Computed values

Compound	Space group	Functional	Colour CIELAB (L*)	Colour CIELAB (a*)	Colour CIELAB (b*)	Colour CIELAB (C*)
SrZnAl	P-6m2	r²SCAN	77	6	27	28
GeTeSe	No. 11	r2SCAN+rVV10	74	3	4	5